Calculated properties

Task: estimate the ωB97M-V//ωB97X-D3(BJ) result for gaseous Os(OH)4⁻ (quartet, anion of: tetrahydroxoosmium) (remark: the doublet is spin-contaminated, so the true gap may differ much).
Answer: electronic energy of the S = 1/2 state relative to the S = 3/2 state 0.52 eV

Q: What does r²SCAN-D4//ωB97X-D3(BJ) give for gaseous CoOF2 (name: difluorooxocobalt) (remark: the doublet is spin-contaminated, so the true gap may differ much)?
A: The electronic energy of the S = 1/2 state relative to the S = 3/2 state is 0.76 eV.